ZrNbGaC (space group P3m1, No. 156), 33% unlike-species pairs, P3m1 ordering by DFT-HSE06 (remark: doubtful: it includes the strain energy of another functional's geometry) -> energy relative to the P-6m2 ordering with 33% unlike pairs -2.615 meV/atom
ordered InTe0.5Se0.5 (space group P-6m2, No. 187), 0% unlike-species pairs, P-6m2 ordering by DFT (LDA) (remark: doubtful: it includes the strain energy of another functional's geometry) -> energy relative to the P-6m2 ordering with 33% unlike pairs -0.083 meV/atom
ordered GaTe0.5Se0.5 (space group P3m1, No. 156), 33% unlike-species pairs, P3m1 ordering by DFT (LDA) (remark: doubtful: it includes the strain energy of another functional's geometry) -> energy relative to the P-6m2 ordering with 33% unlike pairs 0.803 meV/atom